COTl2 (P3m1) by PBEsol => mean density of states in a window of roughly ±0.4 eV centred on E_F 0.208 states/eV per atom
Sn3Ag4In5 (Cm) by PBEsol => mean density of states in a window of roughly ±0.4 eV centred on E_F 0.380 states/eV per atom
In3Te4 (Fd-3m) by r2SCAN => mean density of states in a window of roughly ±0.4 eV centred on E_F 0.327 states/eV per atom
C2HfTa (P-6m2) by PBE => mean density of states in a window of roughly ±0.4 eV centred on E_F 0.287 states/eV per atom